| compound | space group | functional | remark | formation energy from the elements [eV/atom] |
|---|---|---|---|---|
| Sr2Ca3IrPd | P-1 | DFT (r2SCAN) | - | -0.35 |
| TiNi3Zn2 | P4/mmm | DFT-PBEsol | - | -0.32 |
| Ti4Cr3N7 | I4mm | optB86b-vdW | not the ground state; doubtful: it includes the strain energy of another functional's geometry | -1.35 |
| BaLa2Zn3 | P4/mmm | PET-OMAD-S (machine-learned potential) | doubtful: it relaxed to a cell whose proportions differ from the given one's by over 8% | -0.28 |
| PdNi5Te4Se4 | Imm2 | MACE-MPA-0 (machine-learned potential) | - | -0.28 |
| IrGeP | Pmn2_1 | r2SCAN+SOC | - | -0.53 |
| YCuS2 | Pnma | hybrid DFT (HSE06) | - | -1.60 |
| Ni2Fe2CoPd2 | Pm | DFT (r2SCAN) | doubtful: it includes the strain energy of another functional's geometry | 0.04 |
| Sr2Ca2Pt2Pd | R3m | DFT (r2SCAN) | - | -0.76 |
| Ag2GeS2Te | Imm2 | SG4 | doubtful: it includes the strain energy of another functional's geometry | -0.11 |
| LuNbO4 | P2/c | DFT (r2SCAN) | - | -3.47 |
| CoSn4 | I4_1/acd | BEEF-vdW | doubtful: it includes the strain energy of another functional's geometry | 0.02 |